Simulation summary

Within optB88-vdW, C4Cl6Ge2O4Ru (space group No. 14) (remark: doubtful) is found to have a CBM effective mass of 3.35 m_0.

Within r2SCAN, LiS (space group I4/mmm) is found to have a CBM effective mass of 0.58 m_0.